Simulation summary

Crystal	Symmetry	System	Method	Remark	Electron effective mass [mₑ]
H12CuGeN2O6	P-1	on the lattice of H12CuSnN2O6	rev-vdW-DF2	doubtful	3.68
TaBiBa₂O₆	Fm-3m	at the lattice parameters of Pb₂BiTaO₆	LDA	-	0.80
ZnSn₂O₃	Cmm2	-	PBE+D3(BJ)	-	0.50
TlAlF4	I4/mcm	-0.75% biaxial strain in the (110) plane	GGA-PBE	-	0.53